{"compound": "Si(111)-H surface", "system": "reaction SiH3CH3(g) + H* → SiH2CH3* + H2(g) (exchange with a surface group; the two bonds swap partners) at a surface Si atom, surface supercell of 1.15 nm²", "method": "r2SCAN+rVV10", "r(Si-Si), bond formed, in the product geometry [Å]": 2.35}